[r2SCAN meta-GGA] O at the Σ5 (001) twist grain boundary in fcc Al, most stable interstitial site, one solute atom per 0.80 nm² (remark: this method missed its lab check): solute segregation energy, referenced to an interstitial site in bulk Al (negative values favour segregation) = -0.19 eV